Simulation summary

Compound; Case; Theory; Remark; Mean static permittivity (at fixed strain); Static permittivity normal to the film (at fixed strain, with its long axis at about 55° to the film's normal, its twofold axis at about 55° to the film's normal and the normal within its obtuse angle); Mean optical permittivity; Lowest principal static permittivity (at fixed strain); Middle principal static permittivity (at fixed strain); Highest principal static permittivity (at fixed strain)
Sc-doped monoclinic ZrO2 (P21/c) with Sc on 6.25% of cation sites and charge-compensating vacancies on 1.56% of O sites; epitaxially strained to the (111) plane of the polar phase at +2% biaxial strain, in its own lowest-energy orientation, single Zr30Sc2O63 SQS; r2SCAN; not checked against measurements; 21.3; 22.0; 4.95; 18.1; 22.6; 23.1